Computed values

When PbFe₃(PO₄)(SO₄)(OH)₆ (R3m) is calculated with r2SCAN+U (remark: without LO-TO splitting), the highest phonon wavenumber at q = 0 (without LO–TO splitting) is 3540 1/cm.

We ran r2SCAN and r2SCAN+rVV10 on HgCd₄Te₅ (R3m) and found that its maximum polar LO phonon wavenumber is 164 1/cm.

When LaCoSeO₆ (P312) is calculated with r2SCAN and r2SCAN+U (remark: signs depend on the cell's orientation), the r22^el is -0.53 pm/V and the r41^el is 0.00 pm/V.

We ran r2SCAN+rVV10 on Ba3Si2As4 (C2/c) (at 300 K) and found that its κ_L ∥ a (within one 100 nm grain) is 1.1 W/m-K, its grain-interior phonon thermal conductivity parallel to b at 100 nm grain size is 0.90 W/m-K and its κ_L ∥ c (within one 100 nm grain) is 0.97 W/m-K.

When Ba4HfO6 (R-3c) (at 300 K) is calculated with r2SCAN, the κ_L is 2.3 W/m-K, the isotopically pure lattice thermal conductivity is 2.3 W/m-K, the phonon thermal conductivity for a grain size of 100 nm is 1.9 W/m-K, the phonon thermal diffusivity is 1.2 mm²/s, the ρc_v is 2.00 MJ/(m³ K) and the C_v-weighted anharmonic phonon linewidth as % of frequency is 3.1.

When Y₂CdGe₂ (P4/mbm) is calculated with HSE06 with spin–orbit coupling, the 300 K conductivity-to-relaxation-time ratio (undoped) is 180 ×10¹⁸ per Ω m s, the 600 K conductivity-to-relaxation-time ratio (undoped) is 180 ×10¹⁸ per Ω m s and the 900 K conductivity-to-relaxation-time ratio (undoped) is 180 ×10¹⁸ per Ω m s.

We ran r2SCAN+rVV10 on CaBi2O4 (C2/m) (at 300 K) and found that its phonon frequency below which 50% of the heat is carried for a grain size of 100 nm is 66 1/cm and its phonon frequency below which 90% of the heat is carried for a grain size of 100 nm is 262 1/cm.

We ran r2SCAN on orthorhombic Sr₂SiO₄ (remark: has imaginary modes; without LO-TO splitting) and found that its highest phonon wavenumber at q = 0 (without LO–TO splitting) is 978 1/cm.

We ran r2SCAN+U on Ba2CaCr2O6 (I4/mmm) (at 600 K) and found that its wavenumber below which vibrational modes carry 50% of the heat current is 70 1/cm and its wavenumber below which vibrational modes carry 90% of the heat current is 312 1/cm.

We ran r2SCAN+U on SrLaMo₂O₈ (I4̄) (at 300 K) and found that its phononic part of the thermal conductivity for heat flow along the crystallographic a axis is 3.3 W/m-K, its κ_lat (b axis) is 3.3 W/m-K and its lattice thermal conductivity along the c axis is 2.7 W/m-K.

We ran r2SCAN on Ba₃P₁₄ (P2₁/c) and found that its high-frequency dielectric constant ε_∞ is 6.69, its ε_ionic is 5.66, its n is 2.59, its n_max − n_min is 0.116, its below-bandgap Fresnel reflectance is 0.196 and its high-frequency polarizability α_∞ is 68.9 Å³ per formula unit.

We ran r2SCAN+rVV10 on In₂AlAsSe₃ (Cm) (at 600 K) and found that its phononic part of the thermal conductivity for heat flow along the crystallographic a axis is 1.6 W/m-K, its κ_lat (b axis) is 3.0 W/m-K and its lattice thermal conductivity along the c axis is 1.6 W/m-K.

When AgSn2As3 (Cc) is calculated with r2SCAN with spin–orbit coupling (remark: The undoped crystal's own electrons and holes change the coefficient by 10 μV/K or more up to 10¹⁹ per cm³ at 300 K, up to 10²⁰ at 600 K and up to 10²⁰ at 900 K, and the second set's often at heavier doping and lower temperature too. Those values, of which some even have their sign reversed, hang on the overlap, and on giving electrons and holes the same relaxation time. r2SCAN can close a real gap. HSE06 gives these bands a gap of 0.04 eV), the S (undoped, τ ∝ 1/DOS, 300 K) is -35 μV/K, the S (undoped, τ ∝ 1/DOS, 600 K) is -43 μV/K and the S (undoped, τ ∝ 1/DOS, 900 K) is -49 μV/K.

We ran r2SCAN on Mg₇SiN₆ (Ibam) (at 300 K) and found that its median MFP of heat-carrying phonons is 51 nm, its median phonon group velocity (heat-carrying modes) is 5.2 km s⁻¹ and its median phonon lifetime (heat-carrying modes) is 9.1 ps.

When Mg₂Mn₂Ta₂O₉ (P3̄c1) is calculated with r2SCAN+U, the vibrational contribution to the free energy at 50 K is 67 meV/atom, the vibrational contribution to the free energy at 100 K is 65 meV/atom, the vibrational contribution to the free energy at 200 K is 57 meV/atom, the vibrational contribution to the free energy at 298 K is 42 meV/atom, the vibrational contribution to the free energy at 600 K is -42 meV/atom and the vibrational contribution to the free energy at 1000 K is -209 meV/atom.

We ran r2SCAN on Gd₂Ir₂O₇ (Fd3̄m) and found that its ΔE_f is -2.24 eV atom⁻¹.